First-principles data

Mg₂TiGeO₆ (space group R3), Hf_Ti, 1 in 4 by DFT-LDA → lattice constant a 5.004 Å, lattice constant c 13.63 Å, mean distance from the doped site to its 6 nearest neighbours 2.056 Å, change in volume per atom 1.407 %
Ge₃Si₁₃ (space group Cm) by GGA-PBE → lattice constant a 25.55 Å, lattice constant b 3.903 Å, lattice constant c 6.761 Å